First-principles data

Q: What does r²SCAN with semicore states give for an In atom (bonded to 5 O at 2.06 to 2.33 Å) in amorphous In-Ga oxide (In:Ga = 1:5) (defect-free, quenched sample 7) (remark: such values missed their lab check, which had only other elements; a learned potential made the glass)?
A: The quadrupole coupling C_Q of ¹¹⁵In is 222 MHz.

Task: estimate the r2SCAN meta-GGA result for the C(Si)-C(Si) associate in quartz (SiO2) (P3_221) (most stable geometry for each charge state) (remark: depends on the cell's size; the pair may not be bound; not checked against measurements).
Answer: lowest principal value of the elastic dipole (positive if it expands the crystal) (charge 0) -16.9 eV, middle principal value of the elastic dipole (positive if it expands the crystal) (charge 0) -15.0 eV and highest principal value of the elastic dipole (positive if it expands the crystal) (charge 0) -9.6 eV

Task: estimate the RPBE//r²SCAN+rVV10 result for the ligand transfer Cl* + CH3COOH → CH3COO* + HCl, which hands CH3COO to a top Mg atom (originally bonded to 5 Cl) on MgCl2(10-14) slab (A = 1.56 nm² per surface cell) (remark: r2SCAN+rVV10 missed its lab check on barriers).
Answer: activation barrier (from the adsorbed state) 0.94 eV, transition-state energy (relative to the separated reactants) 0.36 eV, reverse barrier (from the adsorbed products) 0.05 eV and overall barrier (largest rise from any state to a later one, desorption included) 0.94 eV

Task: estimate the r²SCAN ΔSCF on HSE06 geometries result for an O atom (bonded to 1 Si at 1.59 Å and 1 La at 2.25 Å with an angle of 143°; 3.7 Å from the defect's centre; 0.6 Å into the amorphous SiO2 from the SiO2/HfO2 interface nearest the channel's upper face) at an O vacancy with added H (charge +1; at the SiO2/HfO2 interface nearest the channel's upper face) in a stack of La-doped HfO2/SiO2/Si(001) (remark: atoms' shifts narrowly missed their lab check; one small model of the interface; includes a wider rearrangement of the stack; atoms move off their sites).
Answer: core-level O 1s binding-energy shift (relative to the same atom without the defect) -2.03 eV

Task: estimate the optB88-vdW//rev-vdW-DF2 result for CH2CH2OH adsorbed on Rh(111) precovered with 1.9 acac per nm² (1.57 nm² cell, acac: acetylacetonate) (remark: the same calculation in rev-vdW-DF2 missed its lab check on clean surfaces; the clean surface's cell may differ in width).
Answer: change in adsorption energy from the clean surface (positive if weaker) -0.28 eV

Task: estimate the r2SCAN meta-GGA result for the S(O)-V(Ga) associate in monoclinic Ga2O3 (q = -3, sites: Ga (4 O at 1.84–1.87 Å), Ga (4 O at 1.84–1.87 Å), Ga (4 O at 1.84–1.87 Å), O (3 Ga at 1.84–1.94 Å)).
Answer: Bader charge of Ga (one atom 1.0 Å from the defect's centre) 2.00 e, Bader charge of O (mean over 3 atoms 1.6 Å from the defect's centre) -1.32 e, Bader charge of Ga (one atom 2.4 Å from the defect's centre) 1.96 e, Bader charge of O (one atom 2.5 Å from the defect's centre) -1.29 e, Bader charge of O (mean over 2 atoms 2.6 Å from the defect's centre) -1.30 e and Bader charge of O (one atom 2.8 Å from the defect's centre) -1.33 e

Q: What does RPBE//rev-vdW-DF2 give for the reaction CoCp(CO)2* → CoCp(CO)* + CO* on Co/Si-terminated CoSi(100) precovered with 6.4 Cl per nm² (lateral cell area: 1.56 nm²) (remark: the barrier may be too high, as the path starts above the reactants' lowest state)?
A: The energy of the transition state less that on the clean surface, both relative to the gas is 2.43 eV.

Q: What does rev-vdW-DF2 give for the reaction Mo(cyclo[C(CH2)CHCHCHCHCH])(PhMe)* → Mo(PhMe)* + cyclo[C(CH2)CHCHCHCHCH]* on Mo(110)?
A: The magnitude of the transition state's imaginary frequency (rigid slab) is 110 cm-1, the net Bader charge on the adsorbate in the transition state is -2.37 e and the zero-point correction to the forward barrier is 0.00 eV.

Task: estimate the HSE06 on r²SCAN geometries result for an In atom (bonded to 6 O; 3.25 Å from the defect) at interstitial H (charge -1; as a hydroxyl; nearest metals In at 2.4 Å, In at 2.5 Å, In at 2.7 Å, In at 2.9 Å and Ga at 3.2 Å) in amorphous In-Ga-Zn oxide (In:Ga:Zn = 10:1:1) (remark: such values missed their lab check, which had only other elements; a learned potential made the glass; it may ionize in a larger cell; metals trap two of the electrons, and in HSE06 such forms are almost never as stable as charge +1; includes a lasting rearrangement of the glass).
Answer: quadrupole coupling C_Q of ¹¹⁵In 193 MHz

Q: What does r2SCAN meta-GGA give for an O atom (bonded to 1 In and 2 Zn; 3.09 Å from the defect) at interstitial H (charge -1; as H on metal; nearest metals In at 1.8 Å, Ga at 1.9 Å, Zn at 2.5 Å, Zn at 3.2 Å and In at 3.3 Å) in amorphous oxide with a metal composition of In:Ga:Zn = 2:1:3 (remark: not checked against measurements; a learned potential made the glass; usually not the lowest form at this charge; includes a lasting rearrangement of the glass; without the cell's charged background, about 0.2 eV higher per unit of positive charge; with the core hole its sign may differ)?
A: The initial-state O 1s binding-energy shift (relative to its element's mean in the defect-free film) is -0.67 eV and the initial-state O 1s binding-energy shift (relative to the same atom without the defect) is -0.10 eV.

Q: What does r2SCAN meta-GGA give for monoclinic (P21/c) ZrO2 with Sc on 6.25% of cation sites and H on 3.12% of anion sites (zero stress, one Zr30Sc2O62H2 special quasirandom structure (SQS)) (remark: not checked against measurements)?
A: The mean optical permittivity is 4.83.

Task: estimate the PBEsol ΔSCF on r²SCAN+rVV10 geometries result for a C atom (in C2H5Zn; bonded to 2 H, C and Zn) of the adsorbed product of the step O-H* + ZnEt2 → O-ZnEt* + C2H6 on GaAs(110) with one OH on each surface Ga atom and one H on each surface As atom (θ = 0.74 nm⁻²) (remark: its lab check passed, but had no case like this; the surface is metastable, as it has a lower form; the product may have lower forms).
Answer: core-level C 1s binding energy (from the vacuum level of the adsorbate-free surface, calibrated to one measured line) 288.42 eV